compound & system & theory & remark & C_Q(¹⁷O) [MHz] & electric-field-gradient (EFG) asymmetry η \\
\hline
glassy InGaZnO4 & O atom (bonded to 1 In, 1 Ga and 1 Zn; 3.03 Å from the defect) at an O vacancy (charge 0; the missing O was bonded to 1 In and 3 Zn; nearest metals Zn at 1.6 Å, Zn at 1.8 Å, In at 1.9 Å, Zn at 2.5 Å and Ga at 3.3 Å) & r2SCAN & such values missed their lab check; a learned potential made the glass & 4.76 & 0.43 \\